Task: estimate the PBE result for In4GaPAs4 [I4mm] ((001) in-plane biaxial strain of +1.5%).
Answer: lattice constant a 4.051 Å, lattice constant c 28.09 Å, density 6.192 g/cm³, mean distance to the nearest neighbour 2.734 Å, shortest distance from As to its first shell of neighbours 2.675 Å and longest distance from As to its first shell of neighbours 2.995 Å